{"formula": "a free-standing (001) film of 6 cation layers cut from tetragonal (P42/nmc) ZrO2", "case": "indexed on a 3.6 × 3.6 × 5.2 Å cell, with 2 × (O replaced by NH) on each face per 26 Å² cell", "xc": "one-shot HSE06 on r2SCAN+rVV10 orbitals and geometries", "remark": "not checked against measurements; sensitive to the arrangement of H; the k-mesh can miss a band edge", "ionisation energy (mean of both faces) [eV]": 5.79, "electron affinity (mean of both faces) [eV]": 1.74, "computed band gap (counting any surface states) [eV]": 4.06}
{"formula": "m-HfO2 (011) slab in vacuum (P21/c, 8 cation layers)", "case": "3 O adsorbed as peroxide per 37 Å² cell on each surface", "xc": "one-shot HSE06 on r2SCAN+rVV10 orbitals and geometries", "remark": "not checked against measurements; the k-mesh can miss a band edge", "ionisation energy (face with the higher vacuum level) [eV]": 8.18, "ionisation energy (face with the lower vacuum level) [eV]": 6.95, "electron affinity (face with the higher vacuum level) [eV]": 3.81, "electron affinity (face with the lower vacuum level) [eV]": 2.57, "computed band gap (counting any surface states) [eV]": 4.37}